{"compound": "ordered Rb₀.₅Na₀.₅ZnP", "space_group": "P4mm", "method": "DFT-PBEsol", "Θ_D (elastic) [K]": 251.1}
{"compound": "MgCdAs4", "space_group": "P2221", "system": "2 + 2 superlattice", "method": "DFT-PBEsol", "Θ_D (elastic) [K]": 216.7}
{"compound": "ZrNbTi₂N₄", "space_group": "Pmm2", "method": "DFT-PBEsol", "Θ_D (elastic) [K]": 722.8}
{"compound": "Ba2MgAu", "space_group": "P4/mmm", "method": "DFT-HSE06", "Θ_D (elastic) [K]": 144.1}
{"compound": "MgSe", "space_group": "Pmmn", "method": "DFT-r2SCAN", "Θ_D (elastic) [K]": 229.1}
{"compound": "PdAu₂In", "space_group": "P4/mmm", "method": "DFT-HSE06", "Θ_D (elastic) [K]": 170.8}
{"compound": "RuIr3", "space_group": "Pmmm", "method": "DFT-r2SCAN", "Θ_D (elastic) [K]": 478.4}
{"compound": "B₂AsP", "space_group": "P4̄m2", "method": "DFT-PBEsol", "Θ_D (elastic) [K]": 821.1}
{"compound": "AgCuAl₂S₂Te₂", "space_group": "C2", "method": "DFT-PBEsol", "Θ_D (elastic) [K]": 250.8}
{"compound": "ordered Sc₀.₅In₀.₂₅Al₀.₂₅N", "space_group": "R3̄m", "method": "DFT-PBEsol", "Θ_D (elastic) [K]": 713.2}
{"compound": "Mg4Pt3AuAl2", "space_group": "C2", "method": "PET-OMat-S (machine-learned potential)", "Θ_D (elastic) [K]": 255.7}
{"compound": "Sr₂AuAg", "space_group": "P4/mmm", "method": "HISS", "Θ_D (elastic) [K]": 162.9}
{"compound": "ordered Ga₀.₂Al₀.₈Sb", "space_group": "Cm", "method": "PET-OMat-S+D3(BJ) (machine-learned potential)", "Θ_D (elastic) [K]": 270.2}
{"compound": "ZrTiMoLi", "space_group": "F4̄3m", "method": "DFT-PBEsol", "Θ_D (elastic) [K]": 333.4}
{"compound": "KSeAsS", "space_group": "Cc", "method": "DFT-HSE06", "Θ_D (elastic) [K]": 121.6}
{"compound": "KLaPbF₆", "space_group": "P3", "method": "DFT-PBEsol", "Θ_D (elastic) [K]": 272.1}
{"compound": "SrPtO₃", "space_group": "Cmcm", "method": "DFT-PBEsol", "Θ_D (elastic) [K]": 411.7}
{"compound": "Cu₂ZnI₄", "space_group": "P4̄2m", "method": "GFN1-xTB (tight binding)", "Θ_D (elastic) [K]": 162.3}
{"compound": "Hg₃GeO₄", "space_group": "P1", "method": "HSE06+D3(BJ)", "Θ_D (elastic) [K]": 177.5}
{"compound": "BaSb₂B₂O₇", "space_group": "R32", "method": "DFT-r2SCAN", "Θ_D (elastic) [K]": 367.5}
{"compound": "In4SiO8", "space_group": "C2/m", "method": "DFT-HSE06", "Θ_D (elastic) [K]": 359.4}
{"compound": "HfNbFe", "space_group": "Imma", "method": "DFT-PBEsol", "Θ_D (elastic) [K]": 318.4}
{"compound": "Ti₂AuZn", "space_group": "I4/mmm", "method": "DFT-PBEsol", "Θ_D (elastic) [K]": 275.7}
{"compound": "α-SnS", "space_group": "Pnma", "system": "1.5 GPa", "experimental value": "SnS (orthorhombic, Pnma) at ambient pressure: Debye temperature 270 K (80 K)", "method": "DFT-PBEsol", "Θ_D (elastic) [K]": 263.7}
{"compound": "Ca2SeH2", "space_group": "I4/mmm", "method": "DFT-PBEsol", "Θ_D (elastic) [K]": 393.5}
{"compound": "LuInSe₂", "space_group": "R3̄m", "method": "DFT-PBEsol", "Θ_D (elastic) [K]": 215.2}
{"compound": "Ca6SeTe5", "space_group": "C2/m", "method": "DFT-PBEsol", "Θ_D (elastic) [K]": 261.3}
{"compound": "Lu₂Ge₂O₇", "space_group": "C2/m", "method": "DFT-PBEsol", "Θ_D (elastic) [K]": 387.0}
{"compound": "AlIn₅N₆", "space_group": "R3", "method": "DFT-PBEsol", "Θ_D (elastic) [K]": 420.0}
{"compound": "CaPtH₂", "space_group": "R3̄m", "method": "DFT-PBEsol", "Θ_D (elastic) [K]": 217.1}
{"compound": "Au₂P₂Se₃O", "space_group": "Cm", "method": "rVV10", "Θ_D (elastic) [K]": 162.6}
{"compound": "Pd₂PtAl", "space_group": "P4/mmm", "method": "SG4", "Θ_D (elastic) [K]": 321.8}